Simulation summary

According to LDA, La2Ag2Hf3O10 [I4/mmm] (on the lattice of La2Ag2Ti3O10) has a mean nearest-neighbor separation of 2.010 Å and a mean first-shell distance at the Hf site of 1.955 Å.
At the PBEsol level, orthorhombic Hf2BiKO6 [#25] (+3% uniaxial strain along [100], other dimensions held) shows a mean nearest-neighbor separation of 2.152 Å, a shortest bond length from O to its first coordination sphere of 1.993 Å and a distance from oxygen to the furthest atom in its first coordination sphere of 2.762 Å.
According to PBEsol, cubic PbSi5N8 [#216] (on the lattice of GeSi5N8) has a mean nearest-neighbor separation of 1.812 Å and an average distance from the Pb site to its 4 nearest neighbors of 1.962 Å.
According to r2SCAN, orthorhombic CuPtAsS2 [#36] (+2.4% uniaxial strain along [010], other dimensions held) has a mean nearest-neighbor separation of 2.307 Å, a shortest bond length from As to its first coordination sphere of 2.288 Å and a distance from arsenic to the furthest atom in its first coordination sphere of 2.470 Å.
According to PBE, orthorhombic GaB2As3 [#44] (+1% biaxial strain in the (001) plane, other dimensions held) has a mean nearest-neighbor separation of 2.165 Å, a shortest bond length from B to its first coordination sphere of 2.116 Å and a distance from boron to the furthest atom in its first coordination sphere of 2.167 Å.
According to r2SCAN, orthorhombic Al8Cu3Ir [#21] (+3% biaxial strain in the (001) plane, other dimensions held) has a mean nearest-neighbor separation of 2.570 Å, a shortest bond length from Ir to its first coordination sphere of 2.503 Å and a distance from iridium to the furthest atom in its first coordination sphere of 2.624 Å.
At the r2SCAN level, W2Al5N7 [P-6m2] (on the lattice of W2Mo5N7) shows a mean nearest-neighbor separation of 2.129 Å and an average distance from the Al site to its 6 nearest neighbors of 2.220 Å.
At the PBE level, β-NaS [P63/mmc] (+1% uniaxial strain along [0001], other dimensions held) shows a mean nearest-neighbor separation of 2.542 Å, a shortest bond length from S to its first coordination sphere of 2.171 Å and a distance from sulfur to the furthest atom in its first coordination sphere of 2.171 Å.
At the PBEsol level, hexagonal Al4YTb [#191] (+2.4% biaxial strain in the (11-20) plane, other dimensions held) shows a mean nearest-neighbor separation of 2.809 Å, a shortest bond length from Tb to its first coordination sphere of 3.161 Å and a distance from terbium to the furthest atom in its first coordination sphere of 3.544 Å.
At the PBEsol level, monoclinic CuP2 [#14] (+2.4% uniaxial strain along [010], other dimensions held) shows a mean nearest-neighbor separation of 2.222 Å, a shortest bond length from Cu to its first coordination sphere of 2.253 Å and a distance from copper to the furthest atom in its first coordination sphere of 2.447 Å.
At the r2SCAN level, cubic Ti2BiKO6 [#225] (on the lattice of KBiHf2O6) shows a mean nearest-neighbor separation of 2.223 Å and an average distance from the Ti site to its 6 nearest neighbors of 2.053 Å.
According to PBEsol, Ge2Sb2SeTe4 [Cm] (-4.5% biaxial strain in the (010) plane, other dimensions held) has a mean nearest-neighbor separation of 2.779 Å, a shortest bond length from Sb to its first coordination sphere of 2.703 Å and a distance from antimony to the furthest atom in its first coordination sphere of 3.056 Å.
According to PBEsol, orthorhombic Sn2SiGeO8 [#71] (-2.25% biaxial strain in the (001) plane, other dimensions held) has a mean nearest-neighbor separation of 1.827 Å, a shortest bond length from O to its first coordination sphere of 1.760 Å and a distance from oxygen to the furthest atom in its first coordination sphere of 2.075 Å.
At the PBEsol level, tetragonal Pd3Co2Si10 [#139] (on the lattice of Co2Ni3Si10) shows a mean nearest-neighbor separation of 2.287 Å and an average distance from the Pd site to its 8 nearest neighbors of 2.362 Å.
At the PBEsol level, orthorhombic NbAlLiP3 [#40] (on the lattice of LiAlVP3) shows a mean nearest-neighbor separation of 2.406 Å and an average distance from the Nb site to its 5 nearest neighbors of 2.438 Å.
At the PBE level, H4MnO2BrCl [Cm] (+1.5% uniaxial strain along [010], other dimensions held) shows a mean nearest-neighbor separation of 1.420 Å, a shortest bond length from O to its first coordination sphere of 0.991 Å and a distance from oxygen to the furthest atom in its first coordination sphere of 0.996 Å.
According to r2SCAN, an atomically thin sheet of GaInSSe (-0.5% biaxial strain in its plane) has a mean nearest-neighbor separation of 2.497 Å, a vertical height h between the lowest and highest atoms of 5.013 Å, a shortest bond length from Ga to its first coordination sphere of 2.399 Å and a distance from gallium to the furthest atom in its first coordination sphere of 2.622 Å.
At the r2SCAN level, ZrTaNbN3 [Imm2] (+2.4% biaxial strain in the (001) plane, other dimensions held) shows a mean nearest-neighbor separation of 2.230 Å, a shortest bond length from N to its first coordination sphere of 2.179 Å and a distance from nitrogen to the furthest atom in its first coordination sphere of 2.411 Å.
At the PBEsol level, rhombohedral Cs2GeCl3I3 [#160] (+1.5% uniaxial strain along [0001], other dimensions held) shows a mean nearest-neighbor separation of 2.787 Å, a shortest bond length from Ge to its first coordination sphere of 2.312 Å and a distance from germanium to the furthest atom in its first coordination sphere of 2.312 Å.
At the PBE level, trigonal Ga2AsSb [#156] (on the lattice of In2AsSb) shows a mean nearest-neighbor separation of 2.714 Å and an average distance from the Ga site to its 4 nearest neighbors of 2.770 Å.
At the PBEsol level, trigonal ZnHgSSe [#156] (+1.6% biaxial strain in the (0001) plane, other dimensions held) shows a mean nearest-neighbor separation of 2.471 Å, a shortest bond length from Hg to its first coordination sphere of 2.536 Å and a distance from mercury to the furthest atom in its first coordination sphere of 2.651 Å.
At the PBEsol level, rhombohedral FeBi2ScO6 [#146] (+2.4% uniaxial strain along [0001], other dimensions held) shows a mean nearest-neighbor separation of 2.058 Å, a shortest bond length from Bi to its first coordination sphere of 2.276 Å and a distance from bismuth to the furthest atom in its first coordination sphere of 2.520 Å.
According to PBE, monoclinic Mo2NbTi [#12] (+4.5% shear strain between [001] and [010]) has a mean nearest-neighbor separation of 2.692 Å, a shortest bond length from Ti to its first coordination sphere of 2.692 Å and a distance from titanium to the furthest atom in its first coordination sphere of 3.267 Å.
At the PBEsol level, BaSrTi2O6 [Fm-3m] (+2.4% biaxial strain in the (001) plane, other dimensions held) shows a mean nearest-neighbor separation of 2.158 Å, a shortest bond length from Ba to its first coordination sphere of 2.818 Å and a distance from barium to the furthest atom in its first coordination sphere of 2.851 Å.